DFT results

## Au diffusion along the Σ5 (210)[001] symmetric tilt grain boundary in fcc Rh
DFT (PBEsol) results
remark: the same calculation in r2SCAN missed its lab check
energy difference between substitutional Au and the most stable state of Au there: 0.00 eV
energy of substitutional Au paired with an Rh-site vacancy, relative to the lowest-energy Au state there: 1.10 eV
energy difference between the Au interstitial or interstitialcy and the most stable state of Au there: 1.27 eV